## Ag5Ge in Amm2, orthorhombic
PET-MAD-S 1.6 (machine-learned potential) results
VRH shear modulus G: 19.14 GPa
aggregate Young's modulus Y (VRH): 53.52 GPa
polycrystalline Poisson's ratio ν (Hill average): 0.398
longitudinal sound speed in the polycrystalline material: 3.405 km/s
aggregate shear-wave velocity V_S: 1.403 km/s
Debye temperature from elastic constants: 182.4 K

## YSc2InN4 in P2/m, monoclinic
MACE-MPA-0 (machine-learned potential) results
VRH shear modulus G: 121.4 GPa
aggregate Young's modulus Y (VRH): 295.4 GPa
polycrystalline Poisson's ratio ν (Hill average): 0.216
longitudinal sound speed in the polycrystalline material: 7.638 km/s
aggregate shear-wave velocity V_S: 4.594 km/s
Debye temperature from elastic constants: 649.8 K

## CsMg3ZnSbAs2 in Pmm2, orthorhombic
PET-OMat-S (machine-learned potential) results
VRH shear modulus G: 12.96 GPa
aggregate Young's modulus Y (VRH): 33.07 GPa
polycrystalline Poisson's ratio ν (Hill average): 0.276
longitudinal sound speed in the polycrystalline material: 3.259 km/s
aggregate shear-wave velocity V_S: 1.814 km/s
Debye temperature from elastic constants: 196.7 K

## ScV2O6 in C2/m, monoclinic
SevenNet-0 (machine-learned potential) results
VRH shear modulus G: 27.36 GPa
aggregate Young's modulus Y (VRH): 73.82 GPa
polycrystalline Poisson's ratio ν (Hill average): 0.349
longitudinal sound speed in the polycrystalline material: 6.132 km/s
aggregate shear-wave velocity V_S: 2.952 km/s
Debye temperature from elastic constants: 407.3 K

## Hf2AlC MAX phase
PET-MAD-S 1.6 (machine-learned potential) results
VRH shear modulus G: 112.9 GPa
aggregate Young's modulus Y (VRH): 263.9 GPa
second-order elastic constant C11: 291.4 GPa
second-order elastic constant C12: 49.65 GPa
second-order elastic constant C13: 65.90 GPa
second-order elastic constant C33: 250.2 GPa

## Fe2Pd9Bi in I4/mmm, tetragonal, I4/mmm order with 67% unlike pairs
SevenNet-l3i5 (machine-learned potential) results
remark: not the ground state
VRH shear modulus G: 58.91 GPa
aggregate Young's modulus Y (VRH): 159.4 GPa
ω_max(Γ) of the simulation cell: 233.9 1/cm
energy per atom referenced to the P4/mmm atomic arrangement: 26.18 meV atom⁻¹
polycrystalline Poisson's ratio ν (Hill average): 0.353
longitudinal sound speed in the polycrystalline material: 4.794 km/s

## MgTiCdGa in Pmmm
PET-OMat-S (machine-learned potential) results
VRH shear modulus G: 47.96 GPa
aggregate Young's modulus Y (VRH): 119.2 GPa
polycrystalline Poisson's ratio ν (Hill average): 0.242
longitudinal sound speed in the polycrystalline material: 4.923 km/s
aggregate shear-wave velocity V_S: 2.872 km/s
Debye temperature from elastic constants: 360.8 K

## ErNiGa5 in P4/mmm, tetragonal
SevenNet-0 (machine-learned potential) results
VRH shear modulus G: 24.16 GPa
aggregate Young's modulus Y (VRH): 65.58 GPa
second-order elastic constant C11: 111.4 GPa
second-order elastic constant C12: 55.44 GPa
second-order elastic constant C13: 59.99 GPa
second-order elastic constant C33: 114.8 GPa

## PdCuAu6 in I4/mmm
EAM (force field) results
VRH shear modulus G: 33.70 GPa
aggregate Young's modulus Y (VRH): 94.70 GPa
second-order elastic constant C11: 191.9 GPa
second-order elastic constant C12: 152.4 GPa
second-order elastic constant C13: 154.6 GPa
second-order elastic constant C33: 187.0 GPa

## CsRbPdGe2 in P-6m2, hexagonal
DFT-LDA results
VRH shear modulus G: 7.97 GPa
aggregate Young's modulus Y (VRH): 21.24 GPa
polycrystalline Poisson's ratio ν (Hill average): 0.332

## LiPrS2 in R-3m, rhombohedral
MACE-MPA-0 (machine-learned potential) results
VRH shear modulus G: 20.76 GPa
aggregate Young's modulus Y (VRH): 53.55 GPa
second-order elastic constant C11: 93.06 GPa
second-order elastic constant C12: 33.34 GPa
second-order elastic constant C13: 20.41 GPa
second-order elastic constant C33: 60.67 GPa

## Mg3Rh4Ga in P4/mmm
DFT (PBEsol) results
VRH shear modulus G: 75.34 GPa
aggregate Young's modulus Y (VRH): 192.4 GPa
second-order elastic constant C11: 232.4 GPa
second-order elastic constant C12: 106.7 GPa
second-order elastic constant C13: 102.5 GPa
second-order elastic constant C33: 208.2 GPa